R-stacked bilayer of trigonal prismatic WS$_2$ with the top-layer anions directly above the bottom-layer metal atoms, ε$_{xx}$ = ε$_{yy}$ = +4%, atomic planes listed from the bottom, A/B/C for anions and a/b/c for cations by rev-vdW-DF2 with spin-orbit coupling (remark: not checked against measurements) => splitting of the top two valence bands at K 82 meV, mean electrostatic potential at the upper layer's atoms minus the lower's -73.9 mV